Calculated properties

[GAM] monoclinic Cd1 Ga4 Sb4 Se1 (Cm), substitutional sulfur impurity at the antimony site (site 2 of 4), 1 out of 12: energy of substitution = 0.08 eV
[r²SCAN] ilmenite NiTiO3 (R-3), substitutional nitrogen impurity at the oxygen site, 1 out of 24 (remark: not the ground state): energy of substitution = 4.46 eV
[HSE06] tetragonal intermetallic TaPt9Cu2 (P4/mmm), substitutional niobium impurity at the tantalum site, 1 out of 4: energy of substitution = 0.30 eV
[PBEsol] tetragonal intermetallic NbPd9Ag2 (P4/mmm), substitutional indium impurity at the palladium site (site 1 of 4), 1 out of 18: energy of substitution = 0.51 eV
[HSE06] hexagonal intermetallic CaNi2Zn3 (P6/mmm), substitutional copper impurity at the nickel site, 1 out of 12: energy of substitution = 0.32 eV
[MACE-MPA-0 (machine-learned potential)] tetragonal Ca5GaGe2 (calcium gallium germanide) (I4/mcm), substitutional indium impurity at the germanium site, 1 out of 8: energy of substitution = 0.83 eV
[HSE06] PdSe2 (Pa-3), Ti substituting for Pd, 1 in 8: energy of substitution = -1.63 eV
[PBEsol] beta-CuGaO2, substitutional sulfur impurity at the oxygen site (site 2 of 2), 1 out of 16: energy of substitution = 1.60 eV
[r2SCAN+rVV10] tetragonal ordered Si0.5Sn0.5 (I-4), substitutional cobalt impurity at the silicon site (next to 4 Si), 1 out of 15 (remark: doubtful: it includes the strain energy of another functional's geometry): energy of substitution = 1.48 eV
[SCAN+rVV10] monoclinic Pb7 S1 Te6 (C2/m), substitutional sodium impurity at the lead site (site 4 of 4), 1 out of 21 (remark: doubtful: it includes the strain energy of another functional's geometry): energy of substitution = -0.64 eV
[r²SCAN] LiScC2O6 (R-3), Ge substituting for C, 1 in 8 (remark: doubtful: two programs disagree under PBEsol): energy of substitution = 1.05 eV
[MACE-MPA-0 (machine-learned potential)] hexagonal As1 Rh6 Sb3 Sr1 (P-6m2), substitutional nickel impurity at the rhodium site (11-fold site), 1 out of 18: energy of substitution = 0.83 eV
[optB88-vdW] Y5Ge3 (P63/mcm), Zr substituting for Y (8-fold site), 1 in 20 (remark: doubtful: it includes the strain energy of another functional's geometry): energy of substitution = 0.50 eV
[BEEF-vdW] Zr3TiN4 (I4/mmm), P substituting for N (next to 1 Ti and 5 Zr), 1 in 16: energy of substitution = 3.20 eV
[optB88-vdW] rock-salt TiN (Fm-3m), substitutional lutetium impurity at the titanium site, 1 out of 16: energy of substitution = 0.57 eV
[r²SCAN] orthorhombic Zn3V2O8 (zinc vanadium oxide) (Cmce), substitutional arsenic impurity at the oxygen site (4-fold site), 1 out of 16: energy of substitution = 6.05 eV
[TM] damiaoite (PtIn2), substitutional chromium impurity at the platinum site, 1 out of 8 (remark: doubtful: it includes the strain energy of another functional's geometry): energy of substitution = 2.92 eV
[MACE-MPA-0 (machine-learned potential)] tetragonal intermetallic ErCoIn5 (P4/mmm), substitutional palladium impurity at the cobalt site, 1 out of 4: energy of substitution = -1.23 eV
[r²SCAN] trigonal KLi2LuSb2 (potassium lithium lutetium antimonide) (P-3m1), substitutional magnesium impurity at the lithium site, 1 out of 18: energy of substitution = 1.23 eV
[r2SCAN+SOC] tetragonal Cl1 Cs2 I5 Nb1 (I4mm), substitutional bromine impurity at the chlorine site, 1 out of 4 (remark: doubtful: it includes the strain energy of another functional's geometry): energy of substitution = 0.37 eV
[r2SCAN+rVV10] monoclinic BaWO4 (barium tungsten oxide) (C2/c), substitutional germanium impurity at the oxygen site, 1 out of 16: energy of substitution = 7.55 eV
[PET-OMat-S (machine-learned potential)] Cu2ZnSnS4 (I-42m), Ti substituting for Sn, 1 in 5: energy of substitution = -2.26 eV
[vdW-DF2] cubic Hf1 O6 Ra1 Sn1 Sr1 (F-43m), substitutional cesium impurity at the radium site, 1 out of 4: energy of substitution = 4.58 eV
[HSE06] rhombohedral RhCo3Sb12 (rhodium cobalt antimonide) (R-3), substitutional bismuth impurity at the antimony site (next to 1 Co, 1 Rh and 2 Sb), 1 out of 24: energy of substitution = 0.49 eV